Calculated properties

With GGA-PBE, we obtain for a sheet of Sn2SSe3 a directionally averaged hole effective mass (harmonic mean) of 0.390 mₑ. Calculations on pyrochlore In2Ge2O7 with r²SCAN yield a directionally averaged hole effective mass (harmonic mean) of 1.872 mₑ. With LAK, we obtain for Ga3PAs2 (I-4m2) a directionally averaged hole effective mass (harmonic mean) of 0.172 mₑ. With GGA-PBEsol, we obtain for LaAlO3 (Imma) (+1% uniaxial strain along [001]) (remark: doubtful) a directionally averaged hole effective mass (harmonic mean) of 1.553 mₑ. With PBEsol+D3(BJ)-ATM, we obtain for ordered AlP0.5As0.5 (P3m1) a directionally averaged hole effective mass (harmonic mean) of 0.359 mₑ. With GGA-PBE, we obtain for Hg3Mg3Se5S (Cm) (+1.5% biaxial strain in the (001) plane, other dimensions held) (remark: doubtful: the gap is so narrow that the bands may be inverted) a directionally averaged hole effective mass (harmonic mean) of 0.122 mₑ. With PBE+D3, we obtain for Ge2SiN4 (R3m) (-0.75% biaxial strain in the (0001) plane) a directionally averaged hole effective mass (harmonic mean) of 0.706 mₑ. Calculations on ordered MoS0.25Se1.75 (Cm) with LDA yield a directionally averaged hole effective mass (harmonic mean) of 0.848 mₑ. Calculations on ordered In0.5Ga0.5N (P3m1) (+3.6% shear strain between [0001] and [1-100]) with LDA yield a directionally averaged hole effective mass (harmonic mean) of 0.194 mₑ, an E_strain of 3.337 meV atom⁻¹ and a shear component of the stress tensor of 2.246 GPa. With r²SCAN, we obtain for SnTi2Pb3O9 (Cm) (+3% shear strain between [001] and [010]) a directionally averaged hole effective mass (harmonic mean) of 0.641 mₑ, an E_strain of 2.970 meV atom⁻¹ and a shear component of the stress tensor of 2.427 GPa. With GGA-PBEsol, we obtain for CdPb3Te4 (R-3m) (remark: doubtful: the gap is so narrow that the bands may be inverted) a directionally averaged hole effective mass (harmonic mean) of 0.235 mₑ. Calculations on CsNaF2 (R-3m) (+0.5% biaxial strain in the (0001) plane) with GGA-PBE (remark: doubtful) yield a directionally averaged hole effective mass (harmonic mean) of 2.323 mₑ.